First-principles data

At the harmonic transition-state theory on RPBE//rev-vdW-DF2 level, the loss of one H atom from adsorbed H2O to the Ru(0001) surface, leaving OH* and H*, at a CO precoverage of 9.8 per nm² (A = 1.02 nm²) (remark: any barrier to entering the layer is left out) shows a log10 of the reaction probability per collision from the gas (300 °C, if the layer doesn't block it) of -12.3.

At the harmonic transition-state theory on optB88-vdW//rev-vdW-DF2 level, N(CH3)2 ligand loss, Mo((CH3)3CN)2(N(CH3)2)2(ads) → Mo((CH3)3CN)2(N(CH3)2)(ads) + N(CH3)2(ads), on Mo(321) with 16.2 B atoms/nm² preadsorbed (A = 1.67 nm²) (remark: the same calculation in rev-vdW-DF2 missed its lab check on clean surfaces' barriers; may be too fast, as any rise to the separated fragments isn't counted) shows a log10 of the reaction probability per collision from the gas (300 °C) of 0.0.